Crystal & Space group & System & Method & Remark & Magnetic moment per atom [μ_B/atom] \\
\hline
MnGa2S4 & I-4 & -3% biaxial strain in the (001) plane & DFT-HSE06 & - & 0.71 \\
CrPt$_{5}$ & P$\bar{6}$2m & - & DFT-PBEsol & not the ground state & 0.40 \\
vanadium ditelluride & P$\bar{6}$m2 & biaxially strained by -1% in the (0001) plane & r2SCAN+rVV10 & - & 0.33 \\
Ta2NbVS8 & Pmm2 & - & r2SCAN+rVV10 & doubtful & 0.29 \\
CoCuPd8 & Cmmm & - & DFT-HSE06 & - & 0.47 \\
MoMn2Al & Fm-3m & -4.5% biaxial strain in the (001) plane, other dimensions held & LAK & doubtful & 1.32 \\
1T-vanadium diselenide & - & - & r2SCAN+D3(BJ)+SOC & - & 0.36 \\
CoCu$_{2}$HfSe$_{4}$ & I$\bar{4}$2m & - & DFT (LDA) & - & 0.00 \\